DFT results

rhombohedral Cs$_3$Al$_2$F$_9$ [R3m] by a fit to the RPA's screening (on r2SCAN's bands) -> reciprocal screening length 1.37 Å⁻¹
spinel Lu$_2$MgSe$_4$ by a fit to the RPA's screening (on r2SCAN's bands) -> reciprocal screening length 1.22 Å⁻¹
rhombohedral perovskite CsGeBr$_3$ by a fit to the RPA's screening (on r2SCAN's bands) -> reciprocal screening length 1.11 Å⁻¹
orthorhombic CaAg$_2$GeS$_4$ [I222] by a fit to the RPA's screening (on r2SCAN's bands) -> reciprocal screening length 1.28 Å⁻¹
orthorhombic InAlSnCl$_6$ [Pna2$_1$] by a fit to the RPA's screening (on r2SCAN's bands) -> reciprocal screening length 1.18 Å⁻¹
tetragonal Si$_2$O$_3$(SO$_4$) [P4$_1$2$_1$2] by a fit to the RPA's screening (on r2SCAN's bands) -> reciprocal screening length 1.33 Å⁻¹
tetragonal AgGaSiS$_4$ [I$\bar{4}$] by a fit to the RPA's screening (on r2SCAN's bands) -> reciprocal screening length 1.27 Å⁻¹
tetragonal MgZnSe$_2$ [I$\bar{4}$2d] by a fit to the RPA's screening (on r2SCAN's bands) -> reciprocal screening length 1.17 Å⁻¹
cubic K2SnCl6 [Fm-3m] by a fit to the RPA's screening (on r2SCAN's bands) -> reciprocal screening length 1.29 Å⁻¹
NaLi2P [Pmmn] by a fit to the RPA's screening (on r2SCAN's bands) -> reciprocal screening length 1.07 Å⁻¹
K3HgCl3 [Pm-3m] by a fit to the RPA's screening (on r2SCAN's bands) -> reciprocal screening length 1.17 Å⁻¹
cubic Tl$_2$HfCl$_6$ [Fm$\bar{3}$m] by a fit to the RPA's screening (on r2SCAN's bands) -> reciprocal screening length 1.25 Å⁻¹